Calculated properties

Calculations on monoclinic Sn₅GeSi₃C (space group Cm) with PET-MAD-S 1.6 (machine-learned potential) yield a longitudinal speed of sound in a polycrystal of 4.696 km/s, a transverse speed of sound in a polycrystal of 2.641 km/s and an elastic Debye temperature of 299.8 K. Calculations on Ca3PbF8 (space group Pm-3m) with DFT (PBEsol) yield a longitudinal speed of sound in a polycrystal of 5.267 km/s, a transverse speed of sound in a polycrystal of 2.734 km/s and an elastic Debye temperature of 375.8 K.